| compound | space group | functional | result |
|---|---|---|---|
| Ag<sub>2</sub>Zn<sub>2</sub>Ga<sub>3</sub> | C2/m | r²SCAN | n(Ag 4d) per atom summed over filled states 9.8; centre of gravity of the occupied Ag 4d states with respect to the Fermi energy -5.44 eV; n(Zn 3d) per atom summed over filled states 10; centre of gravity of the occupied Zn 3d states with respect to the Fermi energy -7.81 eV; n(Ga 4s) per atom summed over filled states 1.4; centre of gravity of the occupied Ga 4s states with respect to the Fermi energy -6.24 eV |
| GaIrO<sub>4</sub> | P2<sub>1</sub>/c | r²SCAN | n(O 2p) per atom summed over filled states 4.8; centre of gravity of the occupied O 2p states with respect to the Fermi energy -3.98 eV |